{"compound": "gaseous SeH(hmds)", "system": "name: (bis(trimethylsilyl)amido)hydridoselenium", "method": "ωB97M-V//ωB97X-D3(BJ)", "Se 4p character of the orbital vacated on vertical ionization [%]": 88, "N 2p character of the orbital vacated on vertical ionization [%]": 5, "RMS radius of the vertically ionized orbital [Å]": 1.6}
{"compound": "wurtzite GaN alloyed with Zn and Ge at 12.5% and 12.5% of the cation sites, respectively", "system": "stress-free, one quasi-random Ga36Zn6Ge6N48 cell", "method": "HSE06", "remark": "not checked against measurements", "thickness-mode electromechanical coupling coefficient kt² [%]": 1.3}
{"compound": "monoclinic ZrO2", "space_group": "P21/c, no. 14", "system": "vanadium substitutional on Zr, net spin 1 μB at charge +2 and 0 μB at charge +1", "method": "HSE06", "remark": "the same atoms are lower as another defect; the host also self-traps holes; such barriers missed their lab check, and real ones can be far lower", "classical activation energy for hole capture at charge +1, from the CC diagram [eV]": 0.11}
{"compound": "bare monoclinic HfO2(-111)", "system": "reaction InMe2* → InMe* + Me* (further dissociation; following InMe3 → InMe2* + Me*; the grafted In is bonded to two O of the surface), 1.31 nm² cell", "method": "transition-state theory on r²SCAN+rVV10", "remark": "not checked against measurements", "base-10 logarithm of the rate constant in s⁻¹ for crossing the activation barrier at 100 °C": -2.8, "base-10 logarithm of the rate constant in s⁻¹ for crossing the activation barrier at 200 °C": 0.2, "base-10 logarithm of the rate constant in s⁻¹ for crossing the activation barrier at 300 °C": 2.2, "base-10 logarithm of the rate constant in s⁻¹ for crossing the activation barrier at 400 °C": 3.7}
{"compound": "amorphous InGaZnO4 (a-InGaZnO4)", "system": "In atom (neighbours O at 2.10, 2.16, 2.21 and 2.24 Å; H at 2.16 Å; nearest metal Zn at 2.79 Å; 1.94 Å from the defect) with the most spin in its sphere at an O vacancy holding one H (charge 0; as H on metal; the missing O was bonded to 3 In and 1 Zn; nearest metals Zn at 1.8 Å, In at 1.9 Å, In at 2.3 Å, In at 2.3 Å and Ga at 3.5 Å)", "method": "LAK on r²SCAN geometries", "remark": "a learned potential made the glass; it may ionize in a larger cell; this form is never the stable one in HSE06", "s-orbital spin population in the atom's PAW sphere [electrons]": 0.137, "l = 1 projected spin population in the atom's PAW augmentation sphere [electrons]": 0.079, "n_d↑ − n_d↓ in the atom's PAW sphere [electrons]": 0.002}
{"compound": "β-Si3N4(0001) surface with 6.0 OH groups and 6.0 NH groups per nm²", "system": "etch step (*N)2SiF2 + HF(g) + H2O(g) → (*N)SiF3 + *NH + H2O(g) (HF breaking the Si-N back bond, with H2O as the proton's relay; once the site has reacted with 1 HF; the site also has a dative bond to *NH2), 1.50 nm² cell", "method": "r²SCAN+rVV10", "remark": "not checked against measurements; the surface is metastable, as it has a lower form", "coadsorption energy E_coads of both reactant molecules (negative = bound) [eV]": -1.52, "E(separated products) − E(separated reactants) [eV]": -0.90, "energy of reaction from infinitely separated reactants to surface-bound products prior to desorption [eV]": -1.41}
{"compound": "heavily doped AlAs (F-43m) with 1.56% substitution of Al by Sn ([Sn] = 3.4×10²⁰ cm⁻³)", "system": "periodic array of neutral dopants, at the undoped r2SCAN lattice, no spin-orbit coupling", "method": "TASK on r²SCAN geometries", "remark": "not checked against measurements; dopant states pin the Fermi level, so the carrier count is an estimate", "mean energy of the majority-spin Sn s level in the conduction band (above the valence band edge) [eV]": 2.46, "bottom of the majority-spin Sn s level in the conduction band (above the valence band edge) [eV]": 2.22, "top of the majority-spin Sn s level in the conduction band (above the valence band edge) [eV]": 2.54, "filling of the majority-spin Sn s level in the conduction band [%]": 73, "share on Sn of the majority-spin Sn s level in the conduction band [%]": 31}
{"compound": "transition state for N diffusion into Ru(10-10)", "system": "the most weakly bound atom of an adsorbed layer of 4.3 N atoms/nm² (3 per cell), with the others left on the surface, between its most stable site on the surface and that up to 2.15 Å deep", "method": "rev-vdW-DF2", "Δr_max of the host atoms (due to all N in the cell) [Å]": 0.87, "substrate distortion energy E_dist per cell from all nitrogen atoms combined [eV]": 2.17}